DFT results

formula	space group	system	functional	conduction band minimum below the vacuum level [eV]
copper metagermanate (CuGeO3)	R-3	(10-11) surface plane, top layer Cu, then 2 O, from the bulk band edges	HSE06	3.44